Calculated properties

Zr2NbN3 (space group P-3m1)
functional: GGA-PBEsol
E_f: -1.72 eV atom⁻¹

TiZrNTe2 (space group R3m), two-dimensional structure, 1L
functional: PBE+D3(BJ)
E_f: -1.02 eV atom⁻¹

MgZnSnO4 (space group Pmc21)
functional: r²SCAN
remark: doubtful: it includes the strain energy of another functional's geometry
E_f: -2.06 eV atom⁻¹

Al2InGa9Se3S9 (space group P31m)
functional: PBE+D3(BJ)
E_f: -0.71 eV atom⁻¹

HfZrTi2S8 (space group P1)
functional: PET-MAD-S 1.6 (machine-learned potential)
E_f: -1.50 eV atom⁻¹

Sn3CGe2 (space group P3m1)
functional: r²SCAN
E_f: 0.48 eV atom⁻¹

Be3La2As4 (space group P-6m2)
functional: GGA-PBE
E_f: -0.58 eV atom⁻¹

TiMo2 (space group P21/m)
functional: LDA
remark: doubtful: it includes the strain energy of another functional's geometry
E_f: -0.10 eV atom⁻¹